Al2GaInN4 in #6, biaxial ε∥ = +2%, (001) plane; GLLB-SC; electron effective mass 0.22 m_0
S3SeSn4 in #6; DFT-LDA; electron effective mass 0.20 m_0
S6SeZn7 in #44, biaxial ε∥ = -1.5%, (001) plane; mBJ (remark: doubtful: the differences between the cells may be largely numerical noise or rounding); electron effective mass 0.26 m_0
MgCd3S2Se2 in P3m1; GGA-PBEsol; electron effective mass 0.12 m_0